Computed values

Crystal; Symmetry; System; Method; Remark; Result
CaCuOS; Pmmm; -; MACE-MPA-0 (machine-learned potential); -; wavenumber of the lowest-lying optical phonon at the Brillouin zone centre (negative if imaginary) -147.6 cm-1
Hf2Ag; I4/mmm; -1.5% equibiaxial strain in (001); PBEsol; doubtful: differences from other cells or methods may come from unequal k-meshes, smearings or other settings; wavenumber of the lowest-lying optical phonon at the Brillouin zone centre (negative if imaginary) 108.4 cm-1
Ba2GaTaO6; Fm-3m; -; PBEsol; -; "wavenumber of the lowest-lying optical phonon at the Brillouin zone centre (negative if imaginary) 126.1 cm-1; relative permittivity ε_r (electronic contribution, averaged over directions) 4.889; polarization-averaged long-wavelength refractive index 2.211; optical birefringence (extraordinary minus ordinary) 0.000"
Ba2MnVO6; Pmm2; -; PET-OMat-S (machine-learned potential); -; wavenumber of the lowest-lying optical phonon at the Brillouin zone centre (negative if imaginary) -336.5 cm-1
hexagonal WC; P-6m2; -; r²SCAN; -; wavenumber of the lowest-lying optical phonon at the Brillouin zone centre (negative if imaginary) 566.5 cm-1
Mg6SeSTe4; C222; -; PET-MAD-S 1.6+D3(BJ) (machine-learned potential); -; wavenumber of the lowest-lying optical phonon at the Brillouin zone centre (negative if imaginary) 52.09 cm-1
CdZn3Se4; P3m1; -; r²SCAN; -; wavenumber of the lowest-lying optical phonon at the Brillouin zone centre (negative if imaginary) 33.75 cm-1
La3LuO6; Cm; -; MACE-MPA-0 (machine-learned potential); -; wavenumber of the lowest-lying optical phonon at the Brillouin zone centre (negative if imaginary) 61.18 cm-1